We ran r²SCAN on rock-salt TaO and found that its net spin moment is 0.00 Bohr magnetons per atom. We ran r2SCAN+rVV10 on La2Ni2I in Cmcm and found that its net spin moment is 0.00 Bohr magnetons per atom.